{"formula": "Co3WTi4", "sg": "P4/mmm, tetragonal", "xc": "DFT-PBEsol", "density of states within about 0.4 eV of the Fermi energy [states/eV per atom]": 1.011}
{"formula": "Al3Ni2Ce", "sg": "P6/mmm, hexagonal", "case": "neutral point defect Va_{Ce}, 36-atom simulation cell", "xc": "hybrid DFT (HSE06)", "density of states within about 0.4 eV of the Fermi energy [states/eV per atom]": 0.609}
{"formula": "PdZr2Ge2", "sg": "C2/m, monoclinic", "case": "neutral point defect Va_{Zr} (15-fold site), 30-atom simulation cell", "xc": "DFT (r2SCAN)", "density of states within about 0.4 eV of the Fermi energy [states/eV per atom]": 0.480}
{"formula": "LaCuO3", "sg": "R-3c", "case": "Ni substituting for Cu, 1 in 8", "xc": "hybrid DFT (HSE06)", "remark": "doubtful: the cells may differ in a second way, such as a distortion that only some of them made, so their differences needn't come from the stated change", "density of states within about 0.4 eV of the Fermi energy [states/eV per atom]": 0.110}
{"formula": "Si5C", "sg": "P-4m2", "case": "B substituting for C, 1 in 8", "xc": "hybrid DFT (HSE06)", "density of states within about 0.4 eV of the Fermi energy [states/eV per atom]": 0.067}
{"formula": "CuRuSc4", "sg": "P4/mmm, tetragonal", "xc": "DFT-PBEsol", "density of states within about 0.4 eV of the Fermi energy [states/eV per atom]": 1.065}
{"formula": "Hf5CuPb3", "sg": "P63/mcm", "case": "Sb substituting for Pb, 1 in 12", "xc": "r2SCAN+SOC", "density of states within about 0.4 eV of the Fermi energy [states/eV per atom]": 0.671}
{"formula": "NbCo5", "sg": "F-43m", "case": "Mo substituting for Nb, 1 in 4", "xc": "DFT-PBEsol", "density of states within about 0.4 eV of the Fermi energy [states/eV per atom]": 1.427, "spin polarisation in the vicinity of the Fermi level [%]": -56.23, "total spin magnetic moment of the cell [Bohr magnetons]": 20.17, "largest single-site spin moment (m_max) [Bohr magnetons]": 1.542}
{"formula": "Ti2Mo3Si3", "sg": "C2/c", "case": "Hf substituting for Ti, 1 in 8", "xc": "DFT (r2SCAN)", "density of states within about 0.4 eV of the Fermi energy [states/eV per atom]": 0.580}
{"formula": "1T-platinum diselenide", "xc": "SCAN+rVV10", "density of states within about 0.4 eV of the Fermi energy [states/eV per atom]": 0.133}
{"formula": "hP12-WB2", "sg": "P63/mmc", "case": "Se substituting for B (site 3 of 3), 1 in 32", "xc": "DFT-PBEsol", "density of states within about 0.4 eV of the Fermi energy [states/eV per atom]": 0.270}
{"formula": "Co11Pb3Si2", "sg": "P4/mmm", "xc": "hybrid DFT (HSE06)", "density of states within about 0.4 eV of the Fermi energy [states/eV per atom]": 0.232, "spin polarisation in the vicinity of the Fermi level [%]": -1.53, "largest single-site spin moment (m_max) [Bohr magnetons]": 2.171}
{"formula": "ordered Sr4As0.5P2.5", "sg": "I-4, tetragonal", "xc": "DFT (LDA)", "density of states within about 0.4 eV of the Fermi energy [states/eV per atom]": 0.871}
{"formula": "AlRu4Nb2Ti", "sg": "R-3m, rhombohedral", "case": "neutral point defect Ru_{Al}, 32-atom simulation cell", "xc": "hybrid DFT (HSE06)", "density of states within about 0.4 eV of the Fermi energy [states/eV per atom]": 0.234}
{"formula": "GaIn2BSb4", "sg": "Pmm2, orthorhombic", "case": "point defect Pb_{In}, 1-in-8 replacement", "xc": "DFT (r2SCAN)", "density of states within about 0.4 eV of the Fermi energy [states/eV per atom]": 0.161}
{"formula": "Nb3TiC3", "sg": "R3m, rhombohedral", "case": "neutral point defect Va_{Ti}, 28-atom simulation cell", "xc": "r2SCAN+SOC", "density of states within about 0.4 eV of the Fermi energy [states/eV per atom]": 0.463}
{"formula": "ReMoS3Se", "sg": "Cm, monoclinic", "case": "neutral point defect Va_{S} (site 3 of 6), 24-atom simulation cell", "xc": "optB88-vdW", "density of states within about 0.4 eV of the Fermi energy [states/eV per atom]": 0.381}
{"formula": "ZrCu5Al7", "sg": "C2", "case": "neutral Zr-on-Al antisite (next to 9 Al, 4 Cu and 1 Zr), 26-atom cell", "xc": "hybrid DFT (HSE06)", "density of states within about 0.4 eV of the Fermi energy [states/eV per atom]": 0.258}
{"formula": "Ag2Mg13", "sg": "P-1, triclinic", "case": "point defect Au_{Ag}, 1-in-6 replacement", "xc": "DFT (r2SCAN)", "density of states within about 0.4 eV of the Fermi energy [states/eV per atom]": 0.319}
{"formula": "Co7Cr", "sg": "Fm-3m, cubic", "xc": "mBEEF", "density of states within about 0.4 eV of the Fermi energy [states/eV per atom]": 0.745, "spin polarisation in the vicinity of the Fermi level [%]": 11.47, "largest single-site spin moment (m_max) [Bohr magnetons]": 2.129}
{"formula": "Ti5Si3N", "sg": "P63/mcm", "case": "neutral O interstitial, 36-atom cell", "xc": "DFT-PBEsol", "density of states within about 0.4 eV of the Fermi energy [states/eV per atom]": 0.506}
{"formula": "Ti3ZrHfN5", "sg": "I4mm, tetragonal", "xc": "optB88-vdW", "density of states within about 0.4 eV of the Fermi energy [states/eV per atom]": 0.430}
{"formula": "ordered Mn5Ge1.5Si1.5", "sg": "P-62m, hexagonal", "case": "neutral point defect Va_{Mn} (next to 3 Ge, 10 Mn and 2 Si), 32-atom simulation cell", "xc": "hybrid DFT (HSE06)", "density of states within about 0.4 eV of the Fermi energy [states/eV per atom]": 0.360, "spin polarisation in the vicinity of the Fermi level [%]": -40.81, "total spin magnetic moment of the cell [Bohr magnetons]": 61.97, "largest single-site spin moment (m_max) [Bohr magnetons]": 3.801}
{"formula": "La6SiP2S3", "sg": "C2/m, monoclinic", "xc": "DFT-PBEsol", "remark": "doubtful: it relaxed to a cell whose proportions differ from the given one's by over 8%", "density of states within about 0.4 eV of the Fermi energy [states/eV per atom]": 0.353}
{"formula": "La2MgGe2", "sg": "P4/mbm, tetragonal", "case": "neutral point defect Ge_{Mg}, 30-atom simulation cell", "xc": "r2SCAN+SOC", "density of states within about 0.4 eV of the Fermi energy [states/eV per atom]": 0.351}
{"formula": "Zn5Ag2Au5", "sg": "C2/m, monoclinic", "case": "neutral point defect Zn_{Au} (next to 2 Ag, 3 Au and 7 Zn), 36-atom simulation cell", "xc": "hybrid DFT (HSE06)", "remark": "doubtful", "density of states within about 0.4 eV of the Fermi energy [states/eV per atom]": 0.249}
{"formula": "Sn8As6SeS", "sg": "Immm, orthorhombic", "xc": "hybrid DFT (HSE06)", "density of states within about 0.4 eV of the Fermi energy [states/eV per atom]": 0.375}
{"formula": "LaY2Fe9", "sg": "R-3m", "case": "neutral Fe-on-Y antisite, 36-atom cell", "xc": "HISS", "density of states within about 0.4 eV of the Fermi energy [states/eV per atom]": 0.420, "spin polarisation in the vicinity of the Fermi level [%]": -37.26, "total spin magnetic moment of the cell [Bohr magnetons]": 66.08, "largest single-site spin moment (m_max) [Bohr magnetons]": 3.120}
{"formula": "FeMo3Ta2", "sg": "R-3m, rhombohedral", "xc": "DFT (r2SCAN)", "density of states within about 0.4 eV of the Fermi energy [states/eV per atom]": 0.743, "spin polarisation in the vicinity of the Fermi level [%]": 13.84, "largest single-site spin moment (m_max) [Bohr magnetons]": 2.725}
{"formula": "Au5SiSb", "sg": "P4/mmm, tetragonal", "xc": "MS1", "remark": "doubtful", "density of states within about 0.4 eV of the Fermi energy [states/eV per atom]": 0.269}
{"formula": "Nb3B2", "sg": "P4/mbm, tetragonal", "xc": "DFT (r2SCAN)", "density of states within about 0.4 eV of the Fermi energy [states/eV per atom]": 0.292}
{"formula": "AgNi4Zr", "sg": "F-43m, cubic", "xc": "DFT-PBEsol", "density of states within about 0.4 eV of the Fermi energy [states/eV per atom]": 0.759}